crystal & symmetry & method & formation energy per atom [eV/atom] \\
\hline
LiMn$_{2}$Si$_{2}$Te$_{6}$ & R$\bar{3}$, No. 148 & DFT (r2SCAN) & -0.4 \\
Mn$_{2}$Co$_{2}$GeSi & P4mm, No. 99 & DFT (r2SCAN) & -0.3 \\